DFT results

## Ni5Sb in Cmmm
r²SCAN+SOC results
bound on the energy product: 15 kJ/m³

## CoNiPt2 in Pmmm
r²SCAN+SOC results
bound on the energy product: 137 kJ/m³

## B2Ca2FeRu in P-4m2
r²SCAN+SOC results
bound on the energy product: 9 kJ/m³